Computed values

According to r²SCAN on HSE06 geometries, the (C_{O} + Sc_{Hf}) complex in monoclinic HfO₂ (charge +1, spin 1, on the O site with 3 Hf at a mean 2.08 Å, about C1 symmetry, nucleus: Hf with 7 O at 2.03 to 2.32 Å, 3.16 Å from the atom with the most spin) (remark: the ground state is unsure) has an integrated spin magnetization in the atom's Voronoi volume of 0.022 electrons.
According to r²SCAN on HSE06 geometries, the (Te_{Si} + Oᵢ) complex in diamond cubic Si in Fd3̄m (charge +1, spin 1/2, about Cs symmetry, nucleus: Si with 4 Si at 2.35 to 2.36 Å, 3.63 Å from the atom with the most spin, mean of 2 alike) (remark: probably depends on the cell's size) has an integrated spin magnetization in the atom's Voronoi volume of 0.012 electrons.
According to r²SCAN on HSE06 geometries, Ca on Al's site next to Zn on Al's site in wurtzite AlN in P63mc (charge -1, spin 1/2, about Cs symmetry, nucleus: N with 4 Al at 1.86 to 1.91 Å, 2.79 Å from the atom with the most spin, mean of 2 alike) has an integrated spin magnetization in the atom's Voronoi volume of 0.041 electrons.
According to DD-PBE0 on HSE06 geometries, the (Ga_{Hf} + Ta_{Hf}) complex in HfO₄Zr in Pc (polar orthorhombic phase, Hf and Zr in alternate (001) planes, charge -1, spin 1/2, about C1 symmetry, nucleus: Zr with 7 O at 2.08 to 2.29 Å, 3.39 Å from the atom with the most spin) has an integrated spin magnetization in the atom's Voronoi volume of 0.012 electrons.
According to HSE06, a Zr_{Ga} center in zincblende GaP in F4̄3m (charge -1, spin 1, about Td symmetry, nucleus: P with 4 Ga at 2.35 to 2.36 Å, 9.74 Å from the atom with the most spin, mean of 12 alike) has an integrated spin magnetization in the atom's Voronoi volume of 0.002 electrons.
At the HSE06 level, the (F_{O} + Y_{Zr}) complex in monoclinic O₂Zr (charge -1, spin 1/2, on the O site with 3 Zr at a mean 2.09 Å, about C1 symmetry, nucleus: F with 2 Zr at 2.18 to 2.24 Å, 1 Y at 2.24 Å and 1 O at 2.51 Å, part of the defect, 2.18 Å from the atom with the most spin) shows an integrated spin magnetization in the atom's Voronoi volume of 0.011 electrons and a l = 1 component of the spin population in the atom's PAW sphere of 0.002 electrons.
According to r²SCAN on HSE06 geometries, Ir on C's site in C in Fd-3m (charge 0, spin 1/2, about C3v symmetry, nucleus: C with 4 C at 1.49 to 1.56 Å, 2.69 Å from the atom with the most spin, mean of 3 alike) has an integrated spin magnetization in the atom's Voronoi volume of 0.020 electrons.
According to DD-PBE0 on HSE06 geometries, an Os_{Sn} center in rutile O₂Sn in P4₂/mnm (charge +3, spin 1/2, about D2h symmetry, nucleus: Sn with 6 O at 2.03 to 2.18 Å, 3.24 Å from the atom with the most spin, mean of 2 alike) has an integrated spin magnetization in the atom's Voronoi volume of 0.019 electrons.
According to DD-PBE0 on HSE06 geometries, a Cd_{Si} center in zincblende GeSi in F4̄3m (an ordered alloy, charge -1, spin 1/2, about Cs symmetry, nucleus: Si with 4 Ge at 2.38 to 2.41 Å, 6.24 Å from the atom with the most spin) (remark: sensitive to the k-mesh) has an integrated spin magnetization in the atom's Voronoi volume of 0.020 electrons.
At the r²SCAN on HSE06 geometries level, F on O's site next to Hf on Y's site in cubic Y2O3 in Ia-3 (charge -2, spin 1, on the Y site with 6 O at a mean 2.28 Å, about C1 symmetry, nucleus: Hf with 5 O at 2.09 to 2.24 Å, part of the defect, 3.72 Å from the atom with the most spin) shows an integrated spin magnetization in the atom's Voronoi volume of 0.115 electrons.
According to DD-PBE0 on HSE06 geometries, the (P_{Si} + V_{Si}) complex in zircon-type HfO₄Si (charge 0, spin 1/2, about C1 symmetry, nucleus: P with 4 O at 1.54 to 1.55 Å, part of the defect, 4.4 Å from the atom with the most spin) has an integrated spin magnetization in the atom's Voronoi volume of 0.000 electrons.
At the PBEsol on HSE06 geometries level, Si on B's site next to interstitial H in h-BN in P63/mmc (at the measured lattice, charge +1, spin 1/2, about Cs symmetry, nucleus: Si with 3 N at 1.69 to 1.80 Å, part of the defect and with the most spin) (remark: this charge is never the stable one) shows an integrated spin magnetization in the atom's Voronoi volume of 0.543 electrons.
According to HSE06, the (F_{O} + V_{O}) complex in hexagonal La₂O₃ in P3̄m1 (charge -2, spin 3/2, on the O site with 6 La at a mean 2.73 Å and the O site with 4 La at a mean 2.39 Å, about Cs symmetry, nucleus: La with 6 O at 2.31 to 2.73 Å and 1 F at 2.96 Å, 3.83 Å from the atom with the most spin) (remark: the ground state is unsure) has an integrated spin magnetization in the atom's Voronoi volume of 0.165 electrons, a s contribution to the site's PAW-sphere spin magnetisation of 0.005 electrons, a l = 1 component of the spin population in the atom's PAW sphere of 0.011 electrons, an atomic d spin population ρ_d (PAW sphere) of 0.042 electrons and a f-orbital spin population in the atom's PAW sphere of 0.016 electrons.
According to r²SCAN on HSE06 geometries, an Os_{Si} center in 4H-CSi in P6₃mc (4H polytype, charge -1, spin 1/2, on the hexagonal site of Si, about Cs symmetry, nucleus: C with 4 Si at 1.88 to 1.90 Å, 4.77 Å from the atom with the most spin, mean of 2 alike) has an integrated spin magnetization in the atom's Voronoi volume of 0.018 electrons.
At the PBEsol on HSE06 geometries level, a Pd_{Ti} center in tetragonal O₃SrTi (charge -2, spin 1, about Ci symmetry, nucleus: Ti with 6 O at 1.80 to 2.02 Å, 3.9 Å from the atom with the most spin, mean of 4 alike) (remark: some of the distortion may be the host's own) shows an integrated spin magnetization in the atom's Voronoi volume of 0.030 electrons.
At the HSE06 level, the (Mn_{Ga} + Fᵢ) complex in wurtzite GaN in P6₃mc (charge 0, spin 3/2, about Cs symmetry, nucleus: Mn with 1 F at 1.82 Å and 4 N at 1.92 to 2.02 Å, part of the defect and with the most spin) shows an integrated spin magnetization in the atom's Voronoi volume of 3.265 electrons, a s contribution to the site's PAW-sphere spin magnetisation of 0.025 electrons, a l = 1 component of the spin population in the atom's PAW sphere of 0.031 electrons and an atomic d spin population ρ_d (PAW sphere) of 3.168 electrons.
According to DD-PBE0 on HSE06 geometries, Hf on Si's site next to O on N's site in β-Si3N4 in P63/m (charge 0, spin 1/2, on the N site with 3 Si at a mean 1.73 Å, about Cs symmetry, nucleus: Si with 1 O at 1.70 Å and 3 N at 1.70 to 1.71 Å, 3.29 Å from the atom with the most spin) (remark: this charge is never the stable one) has an integrated spin magnetization in the atom's Voronoi volume of 0.004 electrons.
At the HSE06 level, a Pd_{Zn} center in wurtzite OZn in P6₃mc (charge +1, spin 3/2, about C3v symmetry, nucleus: Pd with 4 O at 2.03 to 2.06 Å, part of the defect and with the most spin) shows an integrated spin magnetization in the atom's Voronoi volume of 1.694 electrons, a s contribution to the site's PAW-sphere spin magnetisation of -0.008 electrons, a l = 1 component of the spin population in the atom's PAW sphere of 0.034 electrons, an atomic d spin population ρ_d (PAW sphere) of 1.562 electrons and a f-orbital spin population in the atom's PAW sphere of 0.002 electrons.
At the HSE06 level, an Au_{Ge} center in Ge-I (at the measured lattice, charge 0, spin 1/2, about Cs symmetry, nucleus: Ge with 4 Ge at 2.44 to 2.45 Å, 2.44 Å from the atom with the most spin, mean of 2 alike) (remark: sensitive to the k-mesh) shows an integrated spin magnetization in the atom's Voronoi volume of 0.041 electrons, a s contribution to the site's PAW-sphere spin magnetisation of 0.002 electrons, a l = 1 component of the spin population in the atom's PAW sphere of 0.019 electrons and an atomic d spin population ρ_d (PAW sphere) of 0.003 electrons.
At the DD-PBE0 on HSE06 geometries level, the (V_{O} + V_{Si}) complex in zircon (O₄SiZr) (charge -1, spin 1/2, about C1 symmetry, nucleus: Si with 4 O at 1.62 to 1.63 Å, 3.74 Å from the atom with the most spin) (remark: this charge is never the stable one) shows an integrated spin magnetization in the atom's Voronoi volume of 0.009 electrons.
According to DD-PBE0 on HSE06 geometries, a vanadium dopant on a Ga site in zincblende AsGa in F4̄3m (charge 0, spin 1, about Td symmetry, nucleus: Ga with 4 As at 2.45 to 2.46 Å, 4.02 Å from the atom with the most spin, mean of 12 alike) has an integrated spin magnetization in the atom's Voronoi volume of 0.006 electrons.
At the DD-PBE0 on HSE06 geometries level, the (Hf_{Al} + Hᵢ) complex in α-Al₂O₃ in R3̄c (charge +1, spin 1/2, about C1 symmetry, nucleus: Hf with 1 H at 1.92 Å and 6 O at 1.99 to 2.11 Å, part of the defect, 1.92 Å from the atom with the most spin) (remark: this charge is never the stable one) shows an integrated spin magnetization in the atom's Voronoi volume of 0.074 electrons.